Computed values

At the r²SCAN level, orthorhombic CuRuZr4 (Cmmm, no. 65) shows a resistivity times mean free path along worst axis of 20.6 ×10⁻¹⁶ Ω m². According to r²SCAN, tetragonal Ir5FeTi4 (P4/mmm, no. 123) has an absorption of a small sphere in water (400 to 700 nm) of 8.0 μm²/μm³ and an absorption of a small sphere in water (700 to 1350 nm) of 5.7 μm²/μm³. According to r²SCAN, tetragonal In2MgCa (P4/mmm, no. 123) has a nearest neighbours (Mg–In) of 3.06 Å and a nearest neighbours (Ca–In) of 3.35 Å. At the HSE level, triclinic VTi4O8 (P1, no. 1) shows a calculated least direct gap of 1.42 eV. According to r2SCAN+rVV10 shifted to the HSE06 gap, CaPb3Br8 (R-3m) has a refractive index at long wavelengths of 2.10, an electronic permittivity of 4.43, a refractive index at 589 nm of 2.20, a birefringence at long wavelengths of 0.058, a birefringence at 589 nm of 0.066 and a Abbe number of 17. According to r²SCAN, monoclinic TaZrBa2S6 (P21/c, no. 14) has a mean Bader basin volume (Ba) of 26.2 Å³, a mean Bader basin volume (Zr) of 12.6 Å³, a mean Bader basin volume (Ta) of 12.2 Å³ and a mean Bader basin volume (S) of 27.1 Å³. According to r²SCAN, monoclinic IrNiY2 (P21/m, no. 11) has a shear modulus of 34.7 GPa, a Young's modulus of 92.8 GPa, a Poisson ratio of 0.34, a density of 8.54 g/cm³, a hydrostatic bulk modulus of 94.0 GPa and a universal anisotropy index of 0.52. According to r2SCAN+U, cubic rubidium nickel fluoride has a mean spins with what they induce (Ni) of 2 μB. At the r2SCAN+rVV10 level, orthorhombic UIBr2 (Cmcm, no. 63) shows an electrons per atom (filled shells, U 6d) of 1.8, an electrons per atom (filled shells, U 5f) of 3.2, a band centre from the valence band top (filled shells, U 5f) of -0.39 eV, an electrons per atom (filled shells, I 5p) of 5.2, a band centre from the valence band top (filled shells, I 5p) of -3.10 eV and an electrons per atom (filled shells, Br 4p) of 5.3. At the r²SCAN level, MoMnAlC (P-3m1) shows a quadrupole coupling size (Mn) of 0.507 MHz, a highest NQR line (Mn) of 0.152 MHz, a field gradient Vzz (Al) of -3.42 ×10²¹ V/m², a field gradient's asymmetry (Al) of 0.00, a quadrupole coupling size (Al) of 12.1 MHz and a highest NQR line (Al) of 3.63 MHz. At the r²SCAN level, antiperovskite InTb3N shows an elastic constant (C11) of 193 GPa, an elastic constant (C12) of 43.7 GPa and an elastic constant (C44) of 66.0 GPa. At the r²SCAN level, orthorhombic MgEuH4 (Cmc21, no. 36) shows a magnetisation of 1.16 T.